## monoclinic HfO2 in P21/c, monoclinic, Li interstitial defect neighboring a Ti dopant on a Hf site, μ_tot(q = +1) = 0 μB, μ_tot(q = 0) = 1 μB
HISS results
remark: the host also self-traps holes; such values missed their lab check
free-to-bound emission linewidth at 0 K (hole capture in charge state 0): 0.52 eV

## β-Si3N4 in P63/m, C on Si's site next to a vacancy of N, on the N site with 3 Si neighbours at a mean 1.73 Å, net spin 0 μB at charge +1 and 1 μB at charge 0
HISS results
remark: such values missed their lab check
photoluminescence linewidth at 0 K for recombination of a conduction-band electron with the defect in charge state +1: 0.59 eV
free-to-bound emission linewidth at 0 K (hole capture in charge state 0): 0.82 eV

## 4H-SiC in P63mc, hexagonal, C vacancy defect neighboring a F dopant on a C site, both on k sites of C, spin moment 1 μB in charge state +2 and 0 μB in charge state +1, metastable in charge state +1
hybrid DFT (HSE06) results
remark: such values missed their lab check
photoluminescence linewidth at 0 K for recombination of a conduction-band electron with the defect in charge state +2: 0.41 eV
free-to-bound emission linewidth at 0 K (hole capture in charge state +1): 0.39 eV

## diamond cubic Si, Cr interstitial defect neighboring substitutional C, net magnetization 5 μB (q = +1), 4 μB (q = 0), metastable geometry for q = 0
DFT (r2SCAN) results
remark: the pair isn't bound at some charges; such values missed their lab check
free-to-bound emission linewidth at 0 K (hole capture in charge state 0): 0.13 eV

## wurtzite AlN in P63mc, P on Al's site, net spin 1 μB at charge +1 and 0 μB at charge 0, in a metastable form at charge +1
hybrid DFT (HSE06) results
remark: one charge is never the lowest (negative U); such values missed their lab check
free-to-bound emission linewidth at 0 K (hole capture in charge state 0): 0.58 eV